Simulation summary

[r2SCAN+rVV10 shifted to the HSE06 gap] NaScCl4 (C2/c): static refractive index n(0) = 1.74, clamped-ion dielectric permittivity ε(∞) = 3.02, index of refraction n for 589 nm light = 1.77, static electronic birefringence = 0.038, birefringence (λ = 589 nm) = 0.044, Abbe number = 32
[r2SCAN+rVV10 shifted to the HSE06 gap] C14H15FN4O4 (P-1): static refractive index n(0) = 1.73, clamped-ion dielectric permittivity ε(∞) = 2.98, index of refraction n for 589 nm light = 1.76, static electronic birefringence = 0.359, birefringence (λ = 589 nm) = 0.403, Abbe number = 26
[r2SCAN shifted to the HSE06 gap] TiNa3CsO4 (P-1): static refractive index n(0) = 1.72, clamped-ion dielectric permittivity ε(∞) = 2.95, index of refraction n for 589 nm light = 1.75, static electronic birefringence = 0.014, birefringence (λ = 589 nm) = 0.015, Abbe number = 35
[r2SCAN shifted to the HSE06 gap] K2(O2)F2 (P21/c): static refractive index n(0) = 1.36, clamped-ion dielectric permittivity ε(∞) = 1.86, index of refraction n for 589 nm light = 1.37, static electronic birefringence = 0.083, birefringence (λ = 589 nm) = 0.083, Abbe number = 66
[r2SCAN+rVV10 shifted to the HSE06 gap] PbNpO8Te2 (C2/m): static refractive index n(0) = 2.09, clamped-ion dielectric permittivity ε(∞) = 4.38, index of refraction n for 589 nm light = 2.15, static electronic birefringence = 0.153, birefringence (λ = 589 nm) = 0.152, Abbe number = 24
[r2SCAN shifted to the HSE06 gap] Pd2CsF5 (Imma): static refractive index n(0) = 1.78, clamped-ion dielectric permittivity ε(∞) = 3.15, index of refraction n for 589 nm light = 1.85, static electronic birefringence = 0.094, birefringence (λ = 589 nm) = 0.109, threshold energy for direct absorption of 1 per micrometer = 2.76 eV
[r2SCAN+rVV10 shifted to the HSE06 gap] SnFrAs (P6_3mc): static refractive index n(0) = 3.32, clamped-ion dielectric permittivity ε(∞) = 11.0, index of refraction n for 589 nm light = 4.00, static electronic birefringence = 0.085, birefringence (λ = 589 nm) = 0.949, threshold energy for direct absorption of 1 per micrometer = 0.58 eV
[r2SCAN+rVV10 shifted to the HSE06 gap] C4H4Br2O4 (P21/c): static refractive index n(0) = 1.70, clamped-ion dielectric permittivity ε(∞) = 2.89, index of refraction n for 589 nm light = 1.72, static electronic birefringence = 0.141, birefringence (λ = 589 nm) = 0.152, Abbe number = 42